First-principles data

| crystal | space group | case | theory | result | experimental value |
|---|---|---|---|---|---|
| Cs2ReBr4Cl2 | C2/m | - | r²SCAN+rVV10 | absolute value of the spin moment μ_S at the Re site (SOC included) 1.77 μB | - |
| Mg14ZrCu | Amm2 | - | DFT-r2SCAN | principal component of the electric field gradient at the zirconium site 3.46 ×10²¹ V/m²; Zr-site field-gradient asymmetry parameter 0.42; magnitude of C_Q(Zr) 14.7 MHz; highest NQR transition frequency for Zr 4.28 MHz; principal component of the electric field gradient at the copper site -4.49 ×10²¹ V/m²; Cu-site field-gradient asymmetry parameter 0.17 | - |
| ScTiIr | Pnma | - | DFT-r2SCAN | Sc 3d electron count per atom (filled states) 1.8; Sc 3d-band center vs. E_F (occupied states) -2.03 eV; Ti 3d electron count per atom (filled states) 2.9; Ti 3d-band center vs. E_F (occupied states) -2.00 eV; Ir 5d electron count per atom (filled states) 8.0; Ir 5d-band center vs. E_F (occupied states) -3.16 eV | - |
| ordered Sr1.5Ca0.5CuO3 | Cm | - | DFT-r2SCAN | rate of change of the band gap with pressure -1.7 meV/GPa; calculated hydrostatic deformation potential of the gap (dE_g/dlnV) 0.19 eV; calculated rate of change of the minimum vertical gap with the natural logarithm of volume 0.26 eV; log-log slope of magnetic moment versus volume 0.14; bulk modulus under hydrostatic loading 109 GPa | - |
| La3PtSi3 | Imm2 | - | DFT-r2SCAN | modulus of rigidity 34.2 GPa; elastic modulus 89.0 GPa; Poisson's ratio (μ) 0.30; theoretical density 6.74 g/cm³; bulk modulus under hydrostatic loading 74.9 GPa; Ranganathan–Ostoja-Starzewski anisotropy index 0.26 | - |
| NdCu4Au | F-43m | - | DFT-r2SCAN | volume 15.3 Å3/atom | - |
| Ra2MnPuO6 | Fm-3m | - | r²SCAN+U | absolute value of the spin moment μ_S at the Mn site (SOC included) 2.86 μB; absolute value of the spin moment μ_S at the Pu site (SOC included) 3.26 μB | - |
| PbSe | P6_3/mmc | - | r²SCAN+rVV10 | E_f -0.57 eV per atom | PbSe (Fm-3m): formation enthalpy -102.9 kJ/mol, or -0.5332 eV/atom (298 K) |
| C3H7NO2S | P2_12_12_1 | - | r²SCAN+rVV10 | magnitude of C_Q(S) 38.0 MHz; highest NQR transition frequency for S 20.6 MHz | - |
| CaMgSb | I4/mmm | - | r²SCAN+rVV10 | compression modulus 48 GPa | - |
| ordered CdTe0.8Se0.2 | P3m1 | - | r²SCAN+SOC | spin-orbit-induced spin splitting in the valence band 0.00 meV; spin-splitting energy ΔE (CB) 0.00 meV; conduction band spin splitting parameter α_c 0.19 eV Å | - |
| rhombohedral perovskite LaMnO3 | - | - | r²SCAN+U | bare conduction-electron plasma energy E_p 2.97 eV; energy of the lowest plasmon mode 1.99 eV; extent of the optically clear region above the plasmon energy 0.00 eV; quasi-static Q_LSPR (−ε_1/ε_2) at 633 nm 0.07; solar absorptance α_s (opaque) 73 %; daylight transmittance of a 10 nm film 92 % | - |
| SrMg2Cu | Cmcm | - | DFT-r2SCAN | Drude plasma frequency 4.46 eV; Fermi velocity v_F (rms) 5.95 ×10⁵ m/s; ρ_0λ product 16.1 ×10⁻¹⁶ Ω m²; minimum plasma frequency 3.53 eV; ω_p,max 4.98 eV; ρ × λ (best axis) 12.9 ×10⁻¹⁶ Ω m² | - |
| SrIn2SnBr6 | R3 | - | r²SCAN+rVV10 | mean atoms-in-molecules (AIM) charge on Sr 1.59 e; mean atoms-in-molecules (AIM) charge on In 0.74 e; mean atoms-in-molecules (AIM) charge on Sn 1.23 e; mean atoms-in-molecules (AIM) charge on Br -0.72 e | - |
| ZrAgAu6 | C2/m | - | DFT-r2SCAN | principal component of the electric field gradient at the zirconium site 2.78 ×10²¹ V/m²; Zr-site field-gradient asymmetry parameter 0.94; magnitude of C_Q(Zr) 11.8 MHz; highest NQR transition frequency for Zr 3.15 MHz; principal component of the electric field gradient at the silver site -0.97 ×10²¹ V/m²; Ag-site field-gradient asymmetry parameter 0.38 | - |
| MgTi4(PO4)6 | R-3 | - | DFT-r2SCAN | compression modulus 113 GPa | - |
| Tl3Sr2UTe6 | C2/m | - | DFT-HSE06 | calculated min. direct gap 0.84 eV | - |
| La2Pt6Sb | C2/m | 121Sb Mössbauer effect | DFT-r2SCAN | Sb isomer shift relative to InSb 2.81 mm/s; Sb Mössbauer quadrupole coupling constant e²qQ -1.39 mm/s; principal component of the electric field gradient at the antimony site 3.17 ×10²¹ V/m²; Sb-site field-gradient asymmetry parameter 0.45 | - |
| BaRhSn3 | I4mm | - | DFT-r2SCAN | resistivity–mean free path product along the worst axis 27.1 ×10⁻¹⁶ Ω m² | - |
| C12H14O2 | P-1 | - | r²SCAN+rVV10 | modulus of rigidity 6.4 GPa; elastic modulus 16.6 GPa; Poisson's ratio (μ) 0.29; theoretical density 1.32 g/cm³; bulk modulus under hydrostatic loading 11.7 GPa; Ranganathan–Ostoja-Starzewski anisotropy index 7.9 | - |
| C7H3BrFNO3 | P2_1 | - | r²SCAN+rVV10 | principal component of the electric field gradient at the nitrogen site -2.07 ×10²¹ V/m²; N-site field-gradient asymmetry parameter 0.25; magnitude of C_Q(N) 1.02 MHz; highest NQR transition frequency for N 0.831 MHz; principal component of the electric field gradient at the bromine site 79.4 ×10²¹ V/m²; Br-site field-gradient asymmetry parameter 0.15 | - |
| Na2PbNpF8 | Pmmm | - | DFT-r2SCAN | absolute value of the spin moment μ_S at the Np site (SOC included) 2.49 μB; net spin magnetic moment including spin–orbit interaction 2.89 μB per formula unit | - |
| Sc3Zn2Ga3 | Cmcm | - | DFT-r2SCAN | magnetic moment 0.10 μB/atom | - |
| Zr2Pd9Au | P4/mmm | - | DFT-r2SCAN | elastic stiffness C11 242 GPa; elastic stiffness C12 144 GPa; elastic stiffness C13 145 GPa; elastic stiffness C33 239 GPa; elastic stiffness C44 88.4 GPa; elastic stiffness C66 94.6 GPa | - |
| NaAg2InF6 | P2_1/c | - | DFT-r2SCAN | mean atoms-in-molecules (AIM) charge on Na 0.91 e; mean atoms-in-molecules (AIM) charge on Ag 0.79 e; mean atoms-in-molecules (AIM) charge on In 2.18 e; mean atoms-in-molecules (AIM) charge on F -0.78 e | - |
| Ba2OTe | Cmcm | - | r²SCAN+rVV10 | principal component of the electric field gradient at the oxygen site 1.03 ×10²¹ V/m²; O-site field-gradient asymmetry parameter 0.72; magnitude of C_Q(O) 0.636 MHz; highest NQR transition frequency for O 0.176 MHz; principal component of the electric field gradient at the tellurium site -9.17 ×10²¹ V/m²; Te-site field-gradient asymmetry parameter 0.85 | - |
| Ti5AlSn2 | I4/mcm | - | DFT-r2SCAN | Ti 3d electron count per atom (filled states) 2.9; Ti 3d-band center vs. E_F (occupied states) -1.31 eV; Al 3p electron count per atom (filled states) 2.6; Al 3p-band center vs. E_F (occupied states) -2.57 eV; Sn 5s electron count per atom (filled states) 1.4; Sn 5s-band center vs. E_F (occupied states) -8.07 eV | - |
| Cu2InAlS4 | I-42m | - | DFT-r2SCAN | modulus of rigidity 32.0 GPa; elastic modulus 84.9 GPa; Poisson's ratio (μ) 0.33; theoretical density 4.19 g/cm³; bulk modulus under hydrostatic loading 81.4 GPa; Ranganathan–Ostoja-Starzewski anisotropy index 0.92 | - |
| C15H19BBr2Fe | P-1 | - | r²SCAN+rVV10 | volume 9.7 Å3/atom | - |
| Hf2GaAl3 | R-3m | - | DFT-r2SCAN | average Bader volume of Hf 17.4 Å3; average Bader volume of Ga 22.4 Å3; average Bader volume of Al 14.7 Å3 | - |
| RbLiCuF6 | Imma | - | DFT-r2SCAN | shortest Cu–F bond length 1.79 angstrom; shortest Li–F bond length 1.85 angstrom; shortest Rb–F bond length 2.74 angstrom | - |
| KSnCl3 | R3c | - | r²SCAN+rVV10 | principal component of the electric field gradient at the chlorine site 10.9 ×10²¹ V/m²; Cl-site field-gradient asymmetry parameter 0.19; magnitude of C_Q(Cl) 21.5 MHz; highest NQR transition frequency for Cl 10.8 MHz | - |